{"compound": "BaSb2F12 (barium hexafluoroantimonate)", "space_group": "P-1", "system": "point defect H_{i}, in the growth limit that most favours this defect", "method": "r2SCAN+rVV10 with HSE06 band edges", "formation energy (charge +1, Fermi level at VBM) [eV]": -3.90, "formation energy (charge 0, Fermi level at VBM) [eV]": 1.38, "formation energy (charge -1, Fermi level at VBM) [eV]": 6.77}